Calculated properties

When a surface Ir atom (bonded to 9 Ir, and to F of the adsorbate; level with the adsorbate-free surface's top heavy atom; one of 3 alike) beside reacted ClF3 (split into Cl (on Ir) and 3 × F (on Ir)) on clean (111) surface of iridium (coverage 0.98 × 10¹⁴ cm⁻²) is calculated with r²SCAN+rVV10 (remark: other products may be lower), the shortest bond length Ir-Ir is 2.69 Å, the longest bond length Ir-Ir is 2.75 Å and the bond length Ir-F (to the adsorbate) is 1.94 Å.